{"compound": "O on Se's site in free-standing monolayer 1T-PtSe2", "method": "HSE06", "remark": "such sites, shapes and spins missed their lab check", "net spin moment (charge 0) [μB]": 0.0, "distance from the O atom to its nearest neighbour, Pt (charge 0) [Å]": 2.16, "Bader charge of the O atom (charge 0) [e]": -0.91, "net spin moment (charge -1) [μB]": 1, "distance from the O atom to its nearest neighbour, Pt (charge -1) [Å]": 2.19, "Bader charge of the O atom (charge -1) [e]": -0.89}
{"compound": "Si4O5N2 on Si(001)", "system": "Si dangling bond (backed by three Si, a model of the Pb1 centre) with added SH near the interface, 1.1 Å into the Si from interface 2", "method": "HSE06", "remark": "one site in one model; the passivant also bonds to other atoms", "net spin moment (charge state +2) [μB]": 0.00}
{"compound": "Re substituting for Zr in free-standing monolayer 1T-ZrSe2", "method": "HSE06", "remark": "such sites, shapes and spins missed their lab check", "net spin moment (charge 0) [μB]": 3, "distance from the Re atom to its nearest neighbour, Se (charge 0) [Å]": 2.58, "Bader charge of the Re atom (charge 0) [e]": 1.08, "net spin moment (charge -1) [μB]": 2, "distance from the Re atom to its nearest neighbour, Se (charge -1) [Å]": 2.58, "Bader charge of the Re atom (charge -1) [e]": 0.90}
{"compound": "Cu_N in free-standing monolayer h-BN", "method": "HSE06", "remark": "such sites, shapes and spins missed their lab check", "net spin moment (charge 0) [μB]": 0.0, "distance from the Cu atom to its nearest neighbour, B (charge 0) [Å]": 1.97, "Bader charge of the Cu atom (charge 0) [e]": -0.03, "net spin moment (charge -1) [μB]": 1, "distance from the Cu atom to its nearest neighbour, B (charge -1) [Å]": 1.99, "Bader charge of the Cu atom (charge -1) [e]": -0.20}
{"compound": "interstitial hydrogen near the Si3N4/Si(001) heterointerface", "system": "d = 1.6 Å into Si from interface 2, 2-fold Si coordination for q = +1, 1-fold for q = -1", "method": "HSE06", "remark": "one site in one model", "net spin moment (charge state 0) [μB]": 1, "length of the H atom's shortest bond, to Si (charge state 0) [Å]": 1.563, "intrinsic atomic orbital (IAO) charge of the H atom (charge state 0) [e]": -0.14, "largest Hirshfeld spin of one atom, on Si (charge state 0) [μB]": 0.33}
{"compound": "near-interface Si dangling-bond defect (three C neighbors) in the polar-face SiO2/4H-SiC stack after substitution of N for the undercoordinated atom", "system": "depth 0.8 Å in the 4H-SiC, SiO2 on Si-face (0001), interface 1", "method": "HSE06", "remark": "one site in one model", "net spin moment (charge state -2) [μB]": 0.00, "length of the N atom's shortest bond, to C (charge state -2) [Å]": 1.515, "intrinsic atomic orbital (IAO) charge of the N atom (charge state -2) [e]": -0.59}
{"compound": "oxygen-vacancy–nitrogen complex near the interface of an amorphous Al2O3 film on amorphous InGa3Zn2O8", "system": "1.2 Å into the a-Al2O3 from interface 1", "method": "HSE06", "remark": "one site in one model", "net spin moment (charge state -1) [μB]": 0.00, "length of the N atom's shortest bond, to Al (charge state -1) [Å]": 1.819, "intrinsic atomic orbital (IAO) charge of the N atom (charge state -1) [e]": -1.11}
{"compound": "O-vacancy complex with 2 N in place of 2 neighboring O, near the interface between amorphous HfO2 and the amorphous In3GaZn2O8 beneath it", "system": "0.5 Å into the a-In3GaZn2O8 from interface 1", "method": "HSE06", "remark": "one site in one model; the defect moves or rebonds away from this site", "net spin moment (charge state +4) [μB]": 0.00}
{"compound": "interstitial H defect in the near-interface region of a HfO2/SiO2/Si0.75Ge0.25(001) stack with the Si0.75Ge0.25 strained to match Si", "system": "1.6 Å into the amorphous SiO2 from interface 4, the lower (001) face of Si0.75Ge0.25 against SiO2, bonded to 1 O at charge +1, bonded to 1 Si at charge -1", "method": "HSE06", "remark": "one site in one model", "net spin moment (charge state +1) [μB]": 0.00, "length of the H atom's shortest bond, to O (charge state +1) [Å]": 0.976, "intrinsic atomic orbital (IAO) charge of the H atom (charge state +1) [e]": 0.44}
{"compound": "O vacancy plus added H and F near the interface between amorphous HfO2 and the amorphous In2O3 beneath it", "system": "0.6 Å into the a-In2O3 from interface 1", "method": "HSE06", "remark": "one site in one model; its depth differs with its charge", "net spin moment (charge state +2) [μB]": 0.00}
{"compound": "H_i near the Al2O3/Al0.25Ga0.75N(0001) interface", "system": "depth 2.4 Å in amorphous Al2O3 from interface 1 (Ga-polar (0001) Al0.25Ga0.75N/a-Al2O3), q = +1: bonded to 1 O, q = -1: bonded to 3 Al", "method": "HSE06", "remark": "one site in one model; its depth differs with its charge", "net spin moment (charge state +1) [μB]": 0.00, "length of the H atom's shortest bond, to O (charge state +1) [Å]": 0.973, "intrinsic atomic orbital (IAO) charge of the H atom (charge state +1) [e]": 0.39}
{"compound": "a Si dangling bond (backed by three C) with N in place of the Si near the interface of Al2O3 on 4H-SiC(0001)", "system": "0.9 Å into the 4H-SiC from interface 1, the Si face, (0001), of 4H-SiC against Al2O3", "method": "HSE06", "remark": "one site in one model", "net spin moment (charge state -2) [μB]": 0.00, "length of the N atom's shortest bond, to C (charge state -2) [Å]": 1.553, "intrinsic atomic orbital (IAO) charge of the N atom (charge state -2) [e]": -0.57}
{"compound": "Cl_S substitutional impurity in free-standing monolayer GeS with a puckered honeycomb lattice", "method": "HSE06", "remark": "the same atoms are lower as another defect; such sites, shapes and spins missed their lab check", "net spin moment (charge -1) [μB]": 0.0, "distance from the Cl atom to its nearest neighbour, Ge (charge -1) [Å]": 2.27, "Bader charge of the Cl atom (charge -1) [e]": -0.65}
{"compound": "lone Se adatom on free-standing phosphorene-like (puckered) monolayer SnSe", "method": "HSE06", "remark": "such sites, shapes and spins missed their lab check", "net spin moment (charge +2) [μB]": 0.0, "net spin moment (charge +1) [μB]": 1, "net spin moment (charge 0) [μB]": 0.0, "net spin moment (charge -1) [μB]": 1, "net spin moment (charge -2) [μB]": 0.0}
{"compound": "O-vacancy complex with 2 N in place of 2 neighboring O, near the interface between amorphous Al2O3 and the amorphous InGaZn4O7 beneath it", "system": "0.2 Å into the a-Al2O3 from interface 1", "method": "HSE06", "remark": "one site in one model", "net spin moment (charge state +3) [μB]": 1, "largest Hirshfeld spin of one atom, on N (charge state +3) [μB]": 0.67}
{"compound": "C on In's site in free-standing monolayer InSe", "method": "HSE06", "remark": "such sites, shapes and spins missed their lab check", "net spin moment (charge +1) [μB]": 0.0, "distance from the C atom to its nearest neighbour, Se (charge +1) [Å]": 2.03, "Bader charge of the C atom (charge +1) [e]": -0.68, "net spin moment (charge 0) [μB]": 1, "distance from the C atom to its nearest neighbour, Se (charge 0) [Å]": 1.93, "Bader charge of the C atom (charge 0) [e]": -0.74}
{"compound": "an O vacancy with added Cl near the interface of amorphous SiO2 on amorphous InGaZnO4", "system": "0.8 Å into the amorphous InGaZnO4 from interface 1", "method": "HSE06", "remark": "one site in one model", "net spin moment (charge state +1) [μB]": 0.00, "length of the Cl atom's shortest bond, to Si (charge state +1) [Å]": 2.137, "intrinsic atomic orbital (IAO) charge of the Cl atom (charge state +1) [e]": -0.17}
{"compound": "Ga dangling bond (backed by three N) with Ge in place of the Ga near the interface of SiO2 on the polar faces of GaN", "system": "0.7 Å inside GaN from interface 1, SiO2/GaN on the (0001) Ga face", "method": "HSE06", "remark": "one site in one model", "net spin moment (charge state +2) [μB]": 0.00, "length of the Ge atom's shortest bond, to N (charge state +2) [Å]": 1.78, "intrinsic atomic orbital (IAO) charge of the Ge atom (charge state +2) [e]": 1.35}
{"compound": "interstitial In atom in Si-rich hydrogenated amorphous silicon nitride (a-SiN:H) containing 13 at.% H", "system": "charge state 0, averaged over the lowest-energy site in each cell", "method": "r²SCAN", "remark": "the glass is a bond-switching model; charge or spin leaves the guest in some cells", "net spin moment [μB]": 1}
{"compound": "oxygen ad-atom on a free-standing MoSi2N4 sheet one layer thick", "method": "HSE06", "remark": "such sites, shapes and spins missed their lab check", "net spin moment (charge +1) [μB]": 1, "distance from the O atom to its nearest neighbour, Si (charge +1) [Å]": 1.64, "height of the O atom above the sheet's outer atomic plane (charge +1) [Å]": 2.15, "Bader charge of the O atom (charge +1) [e]": -0.89, "distance from the O atom to its nearest neighbour, Si (charge 0) [Å]": 1.52, "height of the O atom above the sheet's outer atomic plane (charge 0) [Å]": 2.30}
{"compound": "O vacancy with 2 added F atoms near the amorphous Al2O3/bixbyite In2O3(001) interface", "system": "5.2 Å into the a-Al2O3 from interface 1", "method": "HSE06", "remark": "one site in one model", "net spin moment (charge state 0) [μB]": 0.00}
{"compound": "near-interface oxygen vacancy in a-HfO2/a-Al2O3", "system": "0.3 Å from interface 2 in a-Al2O3, coordinated by 1 Al and 2 Hf", "method": "HSE06", "remark": "one site in one model; the defect moves or rebonds away from this site", "net spin moment (charge state +2) [μB]": 0.00, "shortest distance across the vacancy, Al-Hf (charge state +2) [Å]": 3.23}
{"compound": "La on W's site in free-standing monolayer 2H-WSe2", "method": "HSE06", "remark": "the spin is unsure; such sites, shapes and spins missed their lab check", "net spin moment (charge +1) [μB]": 2, "net spin moment (charge 0) [μB]": 3, "net spin moment (charge -1) [μB]": 2}
{"compound": "Br on Te's site in free-standing monolayer GaTe", "method": "HSE06", "remark": "such sites, shapes and spins missed their lab check", "net spin moment (charge +1) [μB]": 0.0, "distance from the Br atom to its nearest neighbour, Ga (charge +1) [Å]": 2.71, "Bader charge of the Br atom (charge +1) [e]": -0.58, "net spin moment (charge 0) [μB]": 1, "distance from the Br atom to its nearest neighbour, Ga (charge 0) [Å]": 2.56, "Bader charge of the Br atom (charge 0) [e]": -0.58}